First-principles data

With r2SCAN+rVV10, we obtain for Ba(NH3)2S2 (P-1) an electron mass (at 11° from a) of 0.40 m_e, an electron mass (at 11° from b) of 0.42 m_e and an electron mass (normal to the ab plane) of 10 m_e.

Calculations on Ac(OH)₃ (P6₃/m, #176) with r2SCAN yield an electron mass (in the ab plane) of 0.54 m_e and an electron mass (along c) of 0.48 m_e.